Task: estimate the HSE06 result for B2 HfRh.
Answer: density of states within about 0.2 eV of the Fermi level 0.720 states/eV per atom and mean Fermi velocity 6.641 10⁵ m/s

Task: estimate the r2SCAN+rVV10 result for Ti4NiAg [Cmmm].
Answer: density of states within about 0.2 eV of the Fermi level 0.658 states/eV per atom

Task: estimate the LDA (VWN) result for VRuIrPt [Pmmm] (on the lattice of VFeIrPt).
Answer: density of states within about 0.2 eV of the Fermi level 0.585 states/eV per atom and mean Fermi velocity 4.689 10⁵ m/s

Task: estimate the SOGGA result for CuIn [P63/mmc] (under an applied pressure of 5 GPa).
Answer: density of states within about 0.2 eV of the Fermi level 0.426 states/eV per atom and mean Fermi velocity 10.50 10⁵ m/s

Q: What does rev-vdW-DF2 give for NiPdIn2 [P4/mmm] ([001]–[100] shear strain: +2.25%)?
A: The density of states within about 0.2 eV of the Fermi level is 0.414 states/eV per atom, the mean Fermi velocity is 7.721 10⁵ m/s, the energy relative to the unstrained cell is 1.358 meV/atom and the shear stress is 1.201 GPa.

Task: estimate the HSE06 result for InCu2 [Cmcm] (+1% equibiaxial strain in (001)).
Answer: density of states within about 0.2 eV of the Fermi level 0.226 states/eV per atom, energy relative to the unstrained cell 0.797 meV/atom and mean in-plane stress, positive in tension 0.866 GPa

Task: estimate the r2SCAN-L result for Ni3Si [I4/mmm].
Answer: density of states within about 0.2 eV of the Fermi level 0.648 states/eV per atom, mean Fermi velocity 3.616 10⁵ m/s and energy relative to the Pm-3m structure 42.70 meV/atom

Task: estimate the LDA result for Cu4Ni [I4/m] (-1.2% equibiaxial strain in (001)).
Answer: density of states within about 0.2 eV of the Fermi level 0.422 states/eV per atom

Q: What does HSE06 give for Ag2CuAu3 [C2/m] (+3% axial strain in the [010] direction)?
A: The density of states within about 0.2 eV of the Fermi level is 0.220 states/eV per atom, the energy relative to the unstrained cell is 1.598 meV/atom and the uniaxial stress, positive in tension is 0.567 GPa.

Q: What does r²SCAN give for ZnRh2Pt [I4/mmm] (remark: doubtful: the average over energy may be far from the value at the Fermi level itself, and can even change the other way)?
A: The density of states within about 0.2 eV of the Fermi level is 0.986 states/eV per atom.

Task: estimate the r2SCAN-L result for Mn3Nb2Ti [P4/mmm] (-1% axial strain in the [100] direction).
Answer: density of states within about 0.2 eV of the Fermi level 0.590 states/eV per atom, spin polarisation near the Fermi level -37.46 % and largest spin moment on one atom 0.324 μB

Task: estimate the r²SCAN result for PtW5 [Cmmm].
Answer: density of states within about 0.2 eV of the Fermi level 0.834 states/eV per atom, shear modulus (Hill average) 93.40 GPa, Young's modulus (Hill average) 254.8 GPa, Poisson's ratio (Hill average) 0.364, longitudinal speed of sound in a polycrystal 4.732 km/s and transverse speed of sound in a polycrystal 2.189 km/s

Task: estimate the mTASK result for CrV4 [R-3m] ([11-20]–[0001] shear strain: +1.5%).
Answer: density of states within about 0.2 eV of the Fermi level 1.241 states/eV per atom

Q: What does MS-PBEl give for AlRhMo2 [Pmmm]?
A: The density of states within about 0.2 eV of the Fermi level is 0.548 states/eV per atom and the mean Fermi velocity is 4.529 10⁵ m/s.

Task: estimate the rVV10 result for Sn2SSeTe2 [P3m1] (+1% equibiaxial strain in (0001)) (remark: doubtful: it relaxed to a cell whose proportions differ from the given one's by over 8%).
Answer: density of states within about 0.2 eV of the Fermi level 0.427 states/eV per atom, energy relative to the unstrained cell 0.910 meV/atom and mean in-plane stress, positive in tension 0.556 GPa

Task: estimate the HSE06 result for GaTa2C MAX phase [P63/mmc] (+2.4% axial strain in the [1-100] direction).
Answer: density of states within about 0.2 eV of the Fermi level 0.326 states/eV per atom, energy relative to the unstrained cell 7.364 meV/atom and uniaxial stress, positive in tension 6.189 GPa